DFT results

hexagonal lanthanum(III) oxide, Sc dopant on a La site (Sc_{La}), charge +1, spin 1/2, about Cs symmetry, nucleus: La with 7 O at 2.33 to 2.77 Å, 2.77 Å from the atom with the most spin, mean of 2 alike | DFT-HSE06 (remark: the isotropic part lacks core polarization) | principal ¹³⁹La hyperfine coupling of smallest magnitude: -13.8 MHz | lanthanum-139 principal hyperfine constant A2 (second largest in magnitude): -14.4 MHz | largest-magnitude principal value of the ¹³⁹La hyperfine tensor: -16.5 MHz